Computed values

crystal; system; theory; remark; Gibbs energy of reaction at 25 °C [kJ/mol]
aqueous reaction with reactants SiF(OH)2(CH3) and NH2OH and products CH4 and SiF(OH)2(ONH2); un-ionized molecules at 1 M in pure water, without explicit solvation; r²SCAN-D4/SMD//B3LYP-D4; checked against only a few measurements; -84.2